r²SCAN+U predicts that CoFeInO₄ (R3m) has a V/N of 11.9 Å³ per atom.